According to DFT-PBEsol, SnHfSr2O6 (space group P4/m) has a calculated bandgap of 3.5 eV. According to mBJ, AlInMgO4 (space group R3m) (+0.5% uniaxial strain along [0001]) has a calculated bandgap of 4.6 eV.